Simulation summary

[DFT (r2SCAN)] Ru6Ti5Zr in Immm: resistivity × MFP, worst axis = 25.9 ×10⁻¹⁶ Ω m²
[r²SCAN+rVV10] AuAc3SiS7 in P63: first-neighbor distance r(Si–S) = 2.11 angstrom, first-neighbor distance r(Au–S) = 2.45 angstrom, first-neighbor distance r(Ac–S) = 3.01 angstrom
[DFT (r2SCAN)] VNi4Al in C2/m: bulk modulus B_0 = 210 GPa
[DFT (r2SCAN)] SnGaTi4C2 in P-6m2: mean atoms-in-molecules (AIM) charge on Ti = 1.51 e, mean atoms-in-molecules (AIM) charge on Ga = -0.96 e, mean atoms-in-molecules (AIM) charge on Sn = -0.87 e, mean atoms-in-molecules (AIM) charge on C = -2.09 e
[DFT (r2SCAN)] GaRhV2 in I4/mmm: ε′(633 nm) = 4.8, ε″(633 nm) = 35
[DFT (r2SCAN)] one-dimensional long-period superstructure PdCu3 in P4/mmm: average imaginary part of the interband relative permittivity (800–2500 nm) = 42
[DFT (r2SCAN)] Ir6Ba7O19 in C2/m: Pugh ratio (K/G) = 2.36, longitudinal sound velocity v_L = 4.51 km/s, transverse sound velocity = 2.35 km/s, average speed of sound = 2.62 km/s, Debye temperature = 320 K, minimum lattice thermal conductivity = 0.86 W/m-K
[DFT (r2SCAN)] Hf4ON in I41md: density of states at the Fermi level with spin-orbit coupling = 0.38 per eV per atom, spin-orbit-corrected cohesive energy E_coh = 6.86 eV/atom
[DFT (r2SCAN)] AuNi4La2Ge3 in P-4m2: reflectance at 450 nm = 42 %, reflectance at 550 nm = 53 %, reflectance at 633 nm = 58 %, reflectance at 650 nm = 58 %
[r²SCAN+rVV10] InLa4Sb2 in I-42d: ΔH_f = -1.07 eV/atom
[hybrid DFT (HSE06)] AgCd2InSe4 in I-42m: theoretical bandgap energy = 1.19 eV
[DFT (r2SCAN)] Bi6AsO12 in R-3: cell volume per atom = 14.7 Å³ per atom
[DFT (r2SCAN)] Ga2NiLa2 in C2/m: imaginary part of the interband dielectric function at 0.5 eV = 66, imaginary part of the interband dielectric function at 0.75 eV = 50, imaginary part of the interband dielectric function at 1 eV = 36, imaginary part of the interband dielectric function at 1.25 eV = 27, imaginary part of the interband dielectric function at 1.5 eV = 22, imaginary part of the interband dielectric function at 2 eV = 16
[DFT (r2SCAN)] CrNbHf in Imma: bulk modulus B_0 = 126 GPa
[DFT (r2SCAN)] Zn5Ag2Ir in I4/mmm: reflectance at 450 nm = 47 %, reflectance at 550 nm = 57 %, reflectance at 633 nm = 65 %, reflectance at 650 nm = 65 %
[r²SCAN+rVV10] C10H18MgN12O6 in P-1: first-neighbor distance r(O–H) = 0.98 angstrom, first-neighbor distance r(C–H) = 1.08 angstrom, d_NN(N–N) = 1.32 angstrom, first-neighbor distance r(C–N) = 1.33 angstrom, first-neighbor distance r(Mg–O) = 2.03 angstrom
[r²SCAN+rVV10] C16H14N4 in P-1: electron effective mass = 7.90 m0
[r²SCAN+rVV10] IrY6Te2 in P-62m: V_zz(Te) = -8.04 ×10²¹ V/m², electric field gradient asymmetry η at the tellurium nucleus = 0.00
[DFT (r2SCAN)] GaRh2Y4 in R-3m: σ_abs/V for a small spherical nanoparticle in water at λ = 400–700 nm = 20 μm²/μm³, σ_abs/V for a small spherical nanoparticle in water at λ = 700–1350 nm = 6.8 μm²/μm³
[r²SCAN shifted to the HSE06 gap] Be2Cs2O3 in P21/c: 589 nm refractive index along an indicatrix axis inclined at 11° to a = 1.62, refractive index n_b at 589 nm = 1.64, refractive index (589 nm, 14° from c) = 1.65
[DFT (r2SCAN)] FeSmC2 in Amm2: d_NN(C–C) = 1.41 angstrom, first-neighbor distance r(Fe–C) = 1.93 angstrom, first-neighbor distance r(Sm–C) = 2.66 angstrom
[DFT (r2SCAN)] Sn2Ni3Hf2 in R3m: cell volume per atom = 16.7 Å³ per atom
[DFT (r2SCAN)] InAgK2F6 in R-3: number of electrons in occupied 5p states per In atom = 0.5, occupied In 5p band centre relative to the VBM = -4.69 eV, number of electrons in occupied 2p states per F atom = 5.7, occupied F 2p band centre relative to the VBM = -3.64 eV
[r²SCAN+rVV10] Th2OsI2 in R-3m: ε′(633 nm) = 12, ε″(633 nm) = 4.1